monoclinic hafnium oxide (P2₁/c), N–Y complex (N_{O}–Y_{Hf}), charge -1, spin 1/2, on the O site with 4 Hf at a mean 2.20 Å, about C1 symmetry, nucleus: O with 3 Hf at 2.04 to 2.15 Å, 2.79 Å from the atom with the most spin / DFT-HSE06 (remark: this charge is never the stable one) / ¹⁷O isotropic hyperfine coupling constant: -8.67 MHz / anisotropic ¹⁷O hyperfine coupling constant b (A∥ = a + 2b): -5.80 MHz / CQ(¹⁷O): -0.68 MHz / quadrupole asymmetry parameter: 0.60 / site spin magnetisation (Voronoi-cell integration): 0.033 electrons / s-orbital spin population in the atom's PAW sphere: 0.001 electrons
aqueous reaction CH3C(O)OOH + H16GeO2Si9 (SMILES O[Si]1(O)[SiH]2[SiH2][SiH]3[SiH2][SiH]([SiH2]2)[SiH2][GeH]1[SiH2]3) → CH3COOH + H16GeO3Si9 (SMILES O[Si]1(O)[O][GeH]2[SiH2][SiH]3[SiH2][SiH]([SiH2][SiH]1[SiH2]3)[SiH2]2), solutes in molecular (undissociated) form, 1 M in pure water, implicit solvation only / ωB97M-V/SMD//B3LYP-D4 (remark: checked against only a few measurements) / reaction Gibbs energy ΔrG at 25 °C: -449.9 kJ/mol / reaction electronic energy: -457.6 kJ/mol
a free-standing (111) film of 4 cation layers cut from brookite (Pbca) TiO2, indexed on a 9.2 × 5.4 × 5.1 Å cell, with 4 H2O taken up on each face per 74 Å² cell / LDA on r²SCAN+rVV10 geometries (remark: not checked against measurements; sensitive to the arrangement of H) / magnitude of the vacuum-level step across the film: 0.00 eV
amorphous InGaZnO₄ surface model (OH coverage = 6.9 nm⁻²), band of the O-H stretch of OH bonded to Ga (one mode per cell) at the reacting site after the step O-H* + O-AlMe2* → (O)2AlMe* + CH4 (earlier: AlMe3 monomer binds at O-H and loses Me as CH4), simulation cell of 1.2 nm² / r²SCAN+rVV10 (remark: such values missed their lab check in r2SCAN+rVV10; one small patch, and a learned potential made the glass; noisy force constants; the product may have lower forms) / harmonic frequency: 3811 cm-1 / anharmonic wavenumber estimated from a Morse potential: 3626 cm-1 / harmonic frequency with H replaced by D: 2775 cm-1
a-In-Zn-O (cation ratio In:Zn = 5:1), In atom (neighbours O at 2.03, 2.12 and 2.19 Å; H at 1.78 Å; nearest metal Zn at 3.30 Å; 1.78 Å from the defect) at an O vacancy holding one H (charge +1; as H on metal; the missing O was bonded to 4 In; nearest metals In at 2.0 Å, In at 2.4 Å, In at 2.5 Å, In at 2.7 Å and Zn at 3.1 Å) / r²SCAN ΔSCF (remark: not checked against measurements; a learned potential made the glass; without the cell's charged background, about 0.2 eV higher per unit of positive charge) / indium 3d core-level binding energy minus its mean value in the film without defects: 0.44 eV
transition state of the gas-phase silylation MoH2(EtCp)2 + SiH4 → MoH2(EtCp)(SiH3) + EtCpH, singlet path; EtCpH: 1-ethylcyclopentadiene / ωB97X-D3(BJ) / bond-breaking Mo···C distance: 2.18 angstrom / bond order (Mayer) of the Mo–C bond undergoing cleavage: 1.81 / bond-breaking H···Si distance: 2.11 angstrom / bond order (Mayer) of the H–Si bond undergoing cleavage: 0.18 / incipient Mo–Si bond distance: 2.47 angstrom / forming-bond Mo-Si Mayer BO: 0.87
alpha-alumina (R3̄c), Al interstitial (Alᵢ), net magnetization 0 μB (q = -1), 1 μB (q = -2), metastable geometry for q = -1 / DFT-HSE06 / mass-weighted structural difference ΔQ = (Σ mi ΔR_i²)^½ between charge states -1 and -2: 2.92 amu^½ Å / largest atomic displacement between the -1 and -2 charge states: 0.26 angstrom
Cu at the Σ9 (114)[1-10] symmetric tilt grain boundary in fcc Ir, 0.8 solute atoms per nm² / RPBE (remark: the same calculation in r2SCAN missed its lab check; a lower structure may exist) / segregation energy at the most favorable segregation site, referenced to the lowest-energy bulk Ir site (negative means segregation is favorable): -0.44 eV
Mo on W's site in free-standing monolayer WS2 (2H) under 2% biaxial tension / DFT-HSE06 (remark: such sites, shapes and spins missed their lab check) / net spin magnetic moment (q = 0): 0.0 μB / minimum Mo–S distance for defect charge 0: 2.41 angstrom / q_Bader(Mo), charge state 0: 1.29 e
amorphous In-Ga oxide (In:Ga = 2:1), O atom (bonded to 3 In and 1 Ga; 2.95 Å from the defect) at an O vacancy holding one H (charge -1; as H on metal; the missing O was bonded to 4 In; nearest metals In at 2.0 Å, In at 2.2 Å, In at 2.4 Å, In at 2.6 Å and Ga at 3.4 Å) / DFT-r2SCAN (remark: not checked against measurements; a learned potential made the glass; it may ionize in a larger cell; metals trap two of the electrons, and in HSE06 such forms are almost never as stable as charge +1; includes a lasting rearrangement of the glass; without the cell's charged background, about 0.2 eV higher per unit of positive charge; with the core hole its sign may differ) / initial-state O 1s core-level shift (CLS) from the mean O binding energy in the defect-free film: 0.32 eV / defect-induced initial-state shift in the O 1s binding energy of the same atom: 0.05 eV
orthorhombic germanium selenide, Bi substitutional on Ge (Bi_{Ge}) / DD-RSH-CAM (remark: a further charge may be stable; this method missed its lab check) / highest stable charge state: 1 e / lowest stable charge state: -1 e
amorphous multicomponent oxide with In, Ga and Zn cations in a mole ratio of 1:3:6, Zn atom (neighbours O at 1.93, 2.00 and 2.01 Å; H at 1.64 Å; nearest metal Zn at 2.93 Å; 1.64 Å from the defect) at an O vacancy holding one H (charge +1; as H on metal; the missing O was bonded to 4 Zn; nearest metals Zn at 1.8 Å, Zn at 2.1 Å, Zn at 2.7 Å, Zn at 2.8 Å and Ga at 3.5 Å) / HSE06 ΔSCF on r²SCAN geometries (remark: not checked against measurements; a learned potential made the glass; without the cell's charged background, about 0.2 eV higher per unit of positive charge) / zinc 2p core-level binding energy minus its mean value in the film without defects: 0.24 eV
La₂Si₂O₇ with an amorphous structure, reaction Si-O + NH3 → Si-NH2 + H-O of one molecule with one Si-O bond, scission of one typical 1.61 Å bond, first shell of attacked Si: 4 O, of departing O: 1 Si + 2 La, O-centered angles involving this bond 95° and 139° / rev-vdW-DF2 on r²SCAN+rVV10 geometries (remark: barely checked against measurements; a learned potential made the glass; other bonds change too; probably about 0.2 eV too low, to judge by coupled cluster on molecules; the search is unsure in glasses with a metal; the attacked bond doesn't fully break) / relative TS energy ΔETS (w.r.t. the gas-phase reactant and guest-free glass): 2.29 eV
CHOH(ads) on F-precovered Mo(321) with an F areal density of 10.8 × 10^14 cm⁻², A = 1.11 nm² / rev-vdW-DF2 (remark: this method missed its lab check on clean surfaces) / formation energy relative to CH₄(g), H₂O(g) and H₂(g): 1.91 eV / coverage-induced change in adsorption energy from the clean surface (positive if weaker): 1.00 eV
interstitial Co atom in phosphosilicate glass with P/Si ratio 1/8, Fermi level in the centre of the gap / DD-PBE0 on r²SCAN geometries (remark: not checked against measurements; the glass is a bond-switching model) / preferred charge state: 2 e
unsupported (0001)-oriented slab of 4 cation layers from the P-3m1 hexagonal polymorph of La₂O₃, clean surfaces, biaxial strain ε = -2%, indices of the 3.9 × 3.9 × 6.1 Å bulk cell / one-shot HSE06 on r²SCAN+rVV10 orbitals and geometries (remark: not checked against measurements; the k-mesh can miss a band edge) / ionisation energy (mean of both faces): 6.77 eV / average electron affinity (EA) of the top and bottom surfaces: 0.96 eV / calculated Eg (counting any surface states): 5.80 eV